Computed values

At the DFT-r2SCAN level, tetragonal CoIr$_2$Ga$_3$ (#123) shows an imaginary part of the interband dielectric function at 3 eV of 13 and an imaginary part of the interband dielectric function at 5 eV of 8.2.
According to DFT-r2SCAN, orthorhombic Ta$_3$NiB$_7$ (#63) has an imaginary part of the interband dielectric function at 0.5 eV of 74, an imaginary part of the interband dielectric function at 0.75 eV of 45, an imaginary part of the interband dielectric function at 1 eV of 34, an imaginary part of the interband dielectric function at 1.25 eV of 31, an imaginary part of the interband dielectric function at 1.5 eV of 31 and an imaginary part of the interband dielectric function at 2 eV of 26.